formula; symmetry; system; method; density of electronic states g(E) within roughly 0.4 eV on either side of the Fermi level [states/eV per atom]
trigonal Sc3Pt2; P-3m1; -; DFT (LDA); 0.629
orthorhombic TiCu3; Pmmn; -; MS0; 0.540
Ag2In; Cmcm; -; DFT (r2SCAN); 0.264
orthorhombic Y2Si3Ge3; Amm2; (1+1) SL; DFT (r2SCAN); 0.308
trigonal VS2 (vanadium disulfide); P-3m1; -; MS1; 0.585
tetragonal CaRhSi; P4/nmm; -; WC; 0.537
orthorhombic NbNi; Pmma; -; vdW-DF-cx; 0.993
tetragonal Al2SnBi2; I4/mmm; -; hybrid DFT (HSE06); 0.464